Calculated properties

We ran r²SCAN on the Pd interstitial (Pd_i) in titanium (Ti) (P63/mmc) and found that its magnetic moment of Pd is 0 μB, its relaxation volume is 16.9 Å³ and its shortest Pd-Ti distance is 2.35 Å.